Computed values

When the reaction Hf* + 4 F* + SiH4(g) → Hf vacancy + HfHF3(g) + SiH3F(g) at a top Hf atom (originally bonded to 6 F; already out on the surface, 6.3 Å from its lattice site) on fluorinated monoclinic HfO2(-111), with 18.3 F per nm² (in a rebuilt form of the surface, 1.31 nm² cell) is calculated with r2SCAN+rVV10 (remark: this method missed its lab check on which materials etch; the surface has many rebuilt forms, and lower ones may exist; the surface is metastable, as it has a lower form), the ΔE_rxn per atom removed (overall reaction) is 3.60 eV.

We ran RPBE//r2SCAN+rVV10 on the reaction Zr* + 4 F* + 2 NH3(g) → Zr vacancy + ZrF4(NH3)2(g) at a top Zr atom (originally bonded to 6 F) on non-crystalline ZrF₄ (1.39 nm² slab cell) (remark: not checked against measurements; one site of one small amorphous model) and found that its ΔE_rxn per atom removed (overall reaction) is 0.19 eV.